{"formula": "cubic ScS(100) covered by hexagonal Hf(10-10)", "xc": "r2SCAN+rVV10", "work of separation [J/m²]": 2.07, "shortest distance across [Å]": 2.53, "contact potential [eV]": 1.24}
{"formula": "trirutile-type MgTa2O6(101) covered by cubic Ir(111)", "xc": "r2SCAN+rVV10", "remark": "this method failed a lab check: work of separation", "work of separation [J/m²]": 0.93}
{"formula": "orthorhombic GdAlO3(100) covered by cubic LuRh2(110)", "xc": "r2SCAN+rVV10", "remark": "this method failed a lab check: work of separation", "work of separation [J/m²]": 2.18}
{"formula": "amorphous Si2Tb2O7 on GaN", "xc": "r2SCAN with hybrid band edges", "remark": "a learned potential made the glass; this method failed a lab check: barrier for electrons; 4f levels left out", "electron barrier [eV]": 2.979}